DFT results

## hydroxylated (111) surface of bixbyite In2O3 with 3.4 bridging OH groups per nm², following adsorption of 1.1 HF per nm², reaction HF(g) → HF(surface, split or whole), in-plane supercell area: 1.78 nm2
r2SCAN+rVV10 results
remark: not checked against measurements; a rebuilt layer, which a real surface needn't reach
mean energy of reaction for building up this coverage from zero: -1.63 eV
mean ΔE_rxn from 0.6 nm⁻² up to this coverage: -1.64 eV

## Cl-loss channel forming GeCl2⁻ in DEA to gaseous GeCl3
B2GP-PLYP-D3(BJ)//ωB97X-D3(BJ) results
remark: not checked against measurements
thermodynamic threshold energy at 0 K: 0.49 eV

## amorphous Al2O3 surface with an OH density of 7.2 nm⁻², reaction O-H* + SiH4 → O-SiH3* + H2, 1.11 nm² periodic slab model
r2SCAN+rVV10 results
remark: not checked against measurements; one patch of a glass that a learned potential made; other bonds change too; the slab has a lower form
energy of the adsorbed products relative to the separated reactants: -0.75 eV
ΔE_rxn (separated reactants → separated products): -0.61 eV
desorption energy E_des of the gas-phase product: 0.14 eV

## adsorbed CH4 on Al-terminated RuAl(100)
rev-vdW-DF2 results
remark: this method missed its lab check
binding energy to the surface (negative if bound): -0.12 eV